With LDA, we obtain for the titanium vanadium silicide TiVSi4 in Amm2, No. 38 an energy of formation of -0.51 eV/atom.
With r2SCAN, we obtain for SnSi5C6 in C2 (+2.4% biaxial strain in the (100) plane) a hole mass (harmonic mean over directions) of 0.488 m_e, an energy relative to the unstrained cell of 19.96 meV/atom and a mean in-plane stress, positive in tension of 11.62 GPa.
Calculations on Li2Ag4PtNi intermetallic in R-3m, No. 166 with PW91 yield a density of states within about 0.2 eV of the Fermi level of 0.362 states/eV per atom.
Calculations on the lanthanum bismuth aluminum oxide LaBiAl2O6 in I-42m, No. 121 with PBE yield a calculated band gap of 2.62 eV.
With r2SCAN, we obtain for the barium calcium niobium oxide BaCaNb2O6 in P4/mmm, No. 123 (shear strain of +5.4% between the [001] and [110] directions) a mean distance to the nearest neighbour of 2.165 Å, a shortest distance from O to its first shell of neighbours of 1.973 Å and a longest distance from O to its first shell of neighbours of 2.066 Å.
With PBE, we obtain for Zr3In2Ga3 intermetallic in P-6m2, No. 187 an energy of formation of -0.29 eV/atom.
As measured, ZnS (β, F-43m) has a band gap of 3.6 eV (0 K). Calculations on the zinc sulfide ZnS in P3m1, No. 156 with HSE06@PBE yield a calculated smallest direct gap of 3.170 eV.
Calculations on an ultrathin sheet of hafnium zirconium sulfide HfZrS4 with PBEsol yield a lattice constant a of 3.611 Å, a lattice constant b of 6.256 Å, a mean distance to the nearest neighbour of 2.530 Å and a height between the outermost atoms of 2.900 Å.